DFT results

[r2SCAN+rVV10] otherwise H-passivated Si(001)-(2 × 1) surface, reaction Al(CH3)3(g) → Al(CH3)2* + CH3* (dissociative adsorption) at the two atoms of one dimer (bare Si and bare Si), 2.36 nm² cell: change in the cell's outward dipole (with the products adsorbed, from the surface before the step) = 0.32 e Å
[HSE06 on r2SCAN geometries] a-InGaZnO4 at a low density of 5.53 g/cm³, O atom (bonded to 2 In and 2 Zn; 2.70 Å from the defect) at an O vacancy (charge +2; the missing O was bonded to 2 Ga and 3 Zn; nearest metals Zn at 2.1 Å, Ga at 2.2 Å, Zn at 2.4 Å, Zn at 2.4 Å and Ga at 2.8 Å) (remark: such values missed their lab check; a learned potential made the glass; includes a lasting rearrangement of the glass): oxygen-17 quadrupolar coupling C_Q = 4.47 MHz